DFT results

r2SCAN run on tetragonal CaSn2Zn3O6 in P4mm finished: density of states within about 0.4 eV of the Fermi level = 0.029 states/eV per atom
HSE06 run on rhombohedral Nb2AuAl3 in R-3m, on the lattice of Nb2NiAl3 finished: bulk modulus = 232 GPa
r2SCAN+D3(BJ) run on monoclinic ordered Ga2S1.5SeTe0.5 in Cm finished: density of states within about 0.2 eV of the Fermi level = 0.135 states/eV per atom
HSE06 run on RbAlS2 in P42/m finished: energy of formation = -1.41 eV/atom
AK13 run on rhombohedral Tl3TeO3F3 in R3 finished: mean electron mass = 0.75 m_e
GW (G0W0@PBE) run on LaInAl2O6 in R32 finished: calculated band gap = 3.33 eV
r2SCAN run on orthorhombic Mg2TiO4 in Imma finished: volume = 10.7 Å³/atom
r2SCAN run on trigonal TaWMo2C4 in P3m1, +1% biaxial strain in the (0001) plane finished: lattice constant a = 2.974 Å, lattice constant c = 11.33 Å, density = 11.57 g/cm³, mean distance to the nearest neighbour = 2.209 Å, shortest distance from C to its first shell of neighbours = 2.189 Å, longest distance from C to its first shell of neighbours = 2.277 Å